Calculated properties

Pd$_3$LiSi$_2$ in P2$_1$/m, #11 was studied in DFT-r2SCAN, where its crystal density equals 7.80 g/cm3, its energy relative to competing phases equals 41 meV per atom, its atomisation energy per atom equals 4.47 eV/atom and its D(E$_F$) equals 0.29 per eV per atom. Hg$_8$Cu$_{16}$AgSi$_7$Te$_{24}$S$_8$ in Cm, #8 was studied in r2SCAN+rVV10, where its crystal density equals 6.39 g/cm3, its energy relative to competing phases equals 63 meV per atom, its atomisation energy per atom equals 3.20 eV/atom and its D(E$_F$) equals 0.21 per eV per atom. Within r2SCAN+rVV10, InMgCuTe$_3$ in C222, #21 is found to have a crystal density of 5.23 g/cm3, an energy relative to competing phases of 18 meV per atom and an atomisation energy per atom of 3.23 eV/atom. Within r2SCAN+rVV10, HgSb$_2$ in I4$_1$22, #98 is found to have a crystal density of 7.79 g/cm3, an energy relative to competing phases of 73 meV per atom, an atomisation energy per atom of 2.04 eV/atom and a D(E$_F$) of 0.17 per eV per atom.